First-principles data

Crystal, Space group, System, Method, Remark, Result
B2PSb, R3m, [0001] axis strained uniaxially by -1.5%, PBEsol on HSE06 bands with spin–orbit coupling, doubtful, "hole mobility at 300 K (mean over directions) 2313 cm²/(V s); hole mobility at 300 K (along the stress) 1015 cm²/(V s); hole mobility at 300 K (across the stress, on average) 2962 cm²/(V s)"
ordered Ta0.5Nb0.5Mo, Fm-3m, -, GGA-PBEsol, -, bulk modulus 241 GPa
AsGaIn2Sb2, I-4m2, -, r²SCAN, -, energy of formation -0.27 eV/atom
NbRhCo2, P4/mmm, -, MACE-MPA-0 (machine-learned potential), -, lowest optical phonon at the zone centre (negative if imaginary) 123.7 cm⁻¹